Simulation summary

* Ge2SSe3 (space group C2), Br substituting for Se (site 1 of 2), under +2% of biaxial strain in the (100) plane ({001} on the underlying tetragonal axes), 1 in 18: GGA-PBE a-axis length 10.99 Å, cell length b 6.189 Å, lattice parameter c 6.065 Å, avg. dopant–NN distance (2 neighbors) 2.566 Å, per-atom volume change ΔV/V0 1.782 %